First-principles data

| Compound | Symmetry | Functional | Result |
|---|---|---|---|
| Cu₂CoBr₄ | I4̄2m, tetragonal | HSE06 | sizes of the largest moments within atomic spheres (Co) 2.60 μB |
| Mn(PO₄)F | P1̄, triclinic | HSE06 | sizes of the largest moments within atomic spheres (Mn) 2.58 μB |